First-principles data

Calculations on orthorhombic Li5CeTe4 in Immm with r²SCAN+rVV10 yield a band centre from the valence band top (filled shells, Te 5p) of -2.35 eV.